First-principles data

With r2SCAN+rVV10, we obtain for a parallel bilayer of GaS in AbbA AbbA stacking (at +4% biaxial strain, sites lettered from the bottom, anions in capitals) (remark: not checked against measurements) a relative energy with respect to AbbA BccB stacking of 75.76 meV per unit cell and an interlayer distance between facing atomic planes of 3.863 Å.